reaction Ru(Me-amd)2(CO)2* → Ru(CH3NC(CH3)NCH2)(Me-amd)(CO)2* + H* on Ru(0001) precovered with 12.6 Si per nm², 1.59 nm² cell, Me-amd: N,N'-dimethylacetamidinate; r²SCAN+rVV10//rev-vdW-DF2 (remark: the same calculation in rev-vdW-DF2 missed its lab check on clean surfaces' barriers; the layer has a lower arrangement that the search missed; the surface itself rearranges; the search may have missed a lower arrangement of the layer; the clean surface was searched harder than the layer; it binds differently on the clean surface; the clean surface's cell may differ in width); change in apparent activation energy relative to the clean surface, both measured from the gas phase: 4.54 eV
dissociation of adsorbed Si3H8 into adsorbed SiH3SiH2SiH2 and H on the Cl-covered, Si-terminated Mo3Si(110) surface (8.9 Cl nm⁻²), supercell area of 1.35 nm²; rev-vdW-DF2 (remark: this method missed its lab check on clean surfaces' barriers; the barrier may be too high, as the path starts above the reactants' lowest state; the saddle has no imaginary mode on a rigid slab; the layer rearranges into a higher form than its reference, and a lower one may exist; the barrier may be too low, as DFT didn't follow the whole path; it binds differently on the clean surface); change in apparent activation energy relative to the clean surface, both measured from the gas phase: 3.15 eV
SiH2Cl2* → SiH2Cl* + Cl* on NiSi2(111), Si-terminated, 1.7 PF3 nm⁻² precoverage, supercell area of 1.15 nm²; r²SCAN+rVV10//rev-vdW-DF2 (remark: the same calculation in rev-vdW-DF2 missed its lab check on clean surfaces' barriers; only an estimate, as no saddle converged); change in apparent activation energy relative to the clean surface, both measured from the gas phase: -0.09 eV
dissociation of adsorbed NH3 into adsorbed NH2 and H on the N-covered, Si-terminated TaSi2(10-12) surface (7.9 N nm⁻²), supercell area of 1.53 nm²; rev-vdW-DF2 (remark: this method missed its lab check on clean surfaces' barriers; the barrier may be too high, as the path starts above the reactants' lowest state; the surface itself rearranges; the layer rearranges into a higher form than its reference, and a lower one may exist; the search may have missed a lower arrangement of the layer; may include a further rebuilding of the surface); change in apparent activation energy relative to the clean surface, both measured from the gas phase: -0.33 eV
the reaction HCOOH* → CHOH* + O* on Ir(111) precovered with 1.9 (MeCp) per nm², 1.61 nm² cell; optB88-vdW//rev-vdW-DF2 (remark: the same calculation in rev-vdW-DF2 missed its lab check on clean surfaces' barriers; the clean surface's cell may differ in width); change in apparent activation energy relative to the clean surface, both measured from the gas phase: -0.10 eV
reaction Pt(CH3)3(Cp)* → Pt(cyclo[CCHCHCHCH])(CH3)3* + H* on Si-terminated PtSi(011) (axes b < a < c) precovered with 3.8 N(CH3)2 per nm², supercell area of 1.58 nm²; r²SCAN+rVV10//rev-vdW-DF2 (remark: the same calculation in rev-vdW-DF2 missed its lab check on clean surfaces' barriers; it binds differently on the clean surface); change in apparent activation energy relative to the clean surface, both measured from the gas phase: 0.65 eV
the reaction Mo(N(CH3)2)4* → Mo(CH3NCH2)(N(CH3)2)3* + H* on Si-terminated tetragonal MoSi2(112) precovered with 3.6 N(CH3)2 per nm², 1.65 nm² cell; optB88-vdW//rev-vdW-DF2 (remark: the same calculation in rev-vdW-DF2 missed its lab check on clean surfaces' barriers; the clean surface was searched harder than the layer; it binds differently on the clean surface); change in apparent activation energy relative to the clean surface, both measured from the gas phase: 2.04 eV
the reaction MoO2(acac)2* → MoO2(CH3C(O)CC(CH3)O)(acac)* + H* on Mo(110) precovered with 9.1 NH per nm², 1.75 nm² cell, acac: acetylacetonate; RPBE//rev-vdW-DF2 (remark: the layer has a lower arrangement that the search missed; the layer rearranges into a higher form than its reference, and a lower one may exist); change in apparent activation energy relative to the clean surface, both measured from the gas phase: 2.16 eV
reaction SiH4* + I* → SiH3* + HI* on Si-terminated NbSi2(10-12) precovered with 5.2 I per nm², supercell area of 1.53 nm²; optB88-vdW//rev-vdW-DF2 (remark: the same calculation in rev-vdW-DF2 missed its lab check on clean surfaces' barriers; the barrier may be too high, as the path starts above the reactants' lowest state; the layer rearranges into a higher form than its reference, and a lower one may exist); change in apparent activation energy relative to the clean surface, both measured from the gas phase: 1.28 eV
reaction SiCl* → Cl* + Si* on Ru/Si-terminated CsCl-type RuSi(110) precovered with 14.4 Si per nm², supercell area of 0.97 nm²; rev-vdW-DF2 (remark: this method missed its lab check on clean surfaces' barriers; the barrier may be too high, as the path starts above the reactants' lowest state; the saddle has no imaginary mode on a rigid slab; the surface itself rearranges); change in apparent activation energy relative to the clean surface, both measured from the gas phase: 0.67 eV
CH3OH* → CH3O* + H* on Rh(211) at a MeCp precoverage of 1.7 nm⁻², supercell area of 1.78 nm²; optB88-vdW//rev-vdW-DF2 (remark: the same calculation in rev-vdW-DF2 missed its lab check on clean surfaces' barriers; the layer has a lower arrangement that the search missed; the clean surface's cell may differ in width); change in apparent activation energy relative to the clean surface, both measured from the gas phase: 0.05 eV
reaction Si2Cl6* → 2 SiCl3* on Co/Si-terminated CoSi(100) precovered with 1.3 iPr-amd per nm², 1.56 nm² cell, iPr-amd: N,N'-diisopropylacetamidinate; optB88-vdW//rev-vdW-DF2 (remark: the same calculation in rev-vdW-DF2 missed its lab check on clean surfaces' barriers; only an estimate, as no saddle converged; the clean surface's cell may differ in width); change in apparent activation energy relative to the clean surface, both measured from the gas phase: 0.54 eV
the reaction SiHCl3* → SiCl3* + H* on Ni/Si-terminated NiSi(111) precovered with 1.3 iPr-amd per nm², 1.54 nm² cell, iPr-amd: N,N'-diisopropylacetamidinate; RPBE//rev-vdW-DF2 (remark: the layer rearranges into a higher form than its reference, and a lower one may exist; the clean surface's cell may differ in width); change in apparent activation energy relative to the clean surface, both measured from the gas phase: 0.70 eV
reaction Si2Cl6* → 2 SiCl3* on Ni-terminated δ-Ni2Si(100) (axes b < a < c) precovered with 1.9 PF3 per nm², supercell area of 1.05 nm²; RPBE//rev-vdW-DF2 (remark: close to its periodic image, so may depend on the cell's size; only an estimate, as no saddle converged; the clean surface's value is doubtful); change in apparent activation energy relative to the clean surface, both measured from the gas phase: 1.33 eV
Ti(CH3)Cl3* → Ti(CH3)Cl2* + Cl* on Al3Ti(110), Al-terminated, 3.6 CH3CH(CH2)CH3 nm⁻² precoverage, supercell area of 1.4 nm²; RPBE//rev-vdW-DF2 (remark: the barrier may be too high, as the path starts above the reactants' lowest state; the clean surface was searched harder than the layer; DFT didn't follow the whole path; it binds differently on the clean surface); change in apparent activation energy relative to the clean surface, both measured from the gas phase: 3.04 eV
reaction Sc(MeCp)3* → Sc(cyclo[C(CH2)CHCHCHCH])(MeCp)2* + H* on Al/Sc-terminated Al3Sc(111) precovered with 6.9 CH3 per nm², supercell area of 2.03 nm²; RPBE//rev-vdW-DF2 (remark: the surface itself rearranges; the layer rearranges into a higher form than its reference, and a lower one may exist; it binds differently on the clean surface); change in apparent activation energy relative to the clean surface, both measured from the gas phase: 1.77 eV
the reaction WCl6* → WCl5* + Cl* on Si-terminated tetragonal WSi2(112) precovered with 6.4 Cl per nm², 1.24 nm² cell; optB88-vdW//rev-vdW-DF2 (remark: the same calculation in rev-vdW-DF2 missed its lab check on clean surfaces' barriers; the layer has a lower arrangement that the search missed; the barrier may be too high, as the path starts above the reactants' lowest state; the surface itself rearranges; the layer rearranges into a higher form than its reference, and a lower one may exist; may include a further rebuilding of the surface; it binds differently on the clean surface); change in apparent activation energy relative to the clean surface, both measured from the gas phase: 1.88 eV
dissociation of adsorbed SiH2Cl2 into adsorbed SiH2Cl and Cl on the Co-covered, Si-terminated CoSi2(111) surface (5.4 Co nm⁻²), supercell area of 1.12 nm²; r²SCAN+rVV10//rev-vdW-DF2 (remark: the same calculation in rev-vdW-DF2 missed its lab check on clean surfaces' barriers; the barrier may be far too high, as the path may not begin at the reactant's lowest pose; may include the slab's own magnetism; the program warned about an electronic state; the clean surface was searched harder than the layer; it binds differently on the clean surface); change in apparent activation energy relative to the clean surface, both measured from the gas phase: -1.09 eV
reaction TiCpCl3* → TiCpCl2* + Cl* on Si-terminated C54-TiSi2(111) precovered with 7.3 CH3 per nm², supercell area of 1.36 nm²; RPBE//rev-vdW-DF2 (remark: the barrier may be too high, as the path starts above the reactants' lowest state; the surface itself rearranges; counts from the reactant's rearranged layer; the top may be too high, as its layer is in a higher form than the reactant's; may include a further rebuilding of the surface; it binds differently on the clean surface); change in apparent activation energy relative to the clean surface, both measured from the gas phase: 0.96 eV
the reaction AlH3(N(CH3)3)* → AlH2(N(CH3)3)* + H* on Al/Ni-terminated NiAl(110) precovered with 3.0 Me-amd per nm², 1.64 nm² cell, Me-amd: N,N'-dimethylacetamidinate; r²SCAN+rVV10//rev-vdW-DF2 (remark: the same calculation in rev-vdW-DF2 missed its lab check on clean surfaces' barriers; getting through the layer probably has a higher barrier; it binds differently on the clean surface; the clean surface's cell may differ in width; the top lies below the separated reactants or products); change in apparent activation energy relative to the clean surface, both measured from the gas phase: 1.39 eV
the reaction Al(CH3)2Cl* → Al(CH3)Cl* + CH3* on Al/Ir-terminated IrAl(110) precovered with 3.9 Al per nm², 1.02 nm² cell; optB88-vdW//rev-vdW-DF2 (remark: the same calculation in rev-vdW-DF2 missed its lab check on clean surfaces' barriers; the saddle is mainly another motion than the bond's breaking; the clean surface's value is doubtful; further bonds break past the saddle); change in apparent activation energy relative to the clean surface, both measured from the gas phase: 0.57 eV
the reaction AlH(CH3)2* → Al(CH3)2* + H* on Al-terminated Al3Ta(110) precovered with 8.6 CH3O per nm², 1.4 nm² cell; r²SCAN+rVV10//rev-vdW-DF2 (remark: the same calculation in rev-vdW-DF2 missed its lab check on clean surfaces' barriers; the layer has a lower arrangement that the search missed; the surface itself rearranges; the layer rearranges into a higher form than its reference, and a lower one may exist; the barrier may be too low, as DFT didn't follow the whole path; it binds differently on the clean surface); change in apparent activation energy relative to the clean surface, both measured from the gas phase: 1.49 eV
Rh(CH2CHCH2)(CO)2* → Rh(CH2CCH2)(CO)2* + H* step on RhSi(011) with Si termination, MnP prototype, axes b < a < c, and 7.6 I per nm² preadsorbed, supercell area of 1.58 nm²; rev-vdW-DF2 (remark: this method missed its lab check on clean surfaces' barriers; it binds differently on the clean surface); change in apparent activation energy relative to the clean surface, both measured from the gas phase: 3.44 eV
reaction TiI4* → TiI3* + I* on Al-terminated γ-TiAl(110) precovered with 3.7 CH3CH(CH2)CH3 per nm², supercell area of 1.37 nm²; RPBE//rev-vdW-DF2 (remark: the surface itself rearranges; the layer rearranges into a higher form than its reference, and a lower one may exist; may include a further rebuilding of the surface; it binds differently on the clean surface; DFT didn't follow the whole path; the clean surface's value is doubtful); change in apparent activation energy relative to the clean surface, both measured from the gas phase: 3.69 eV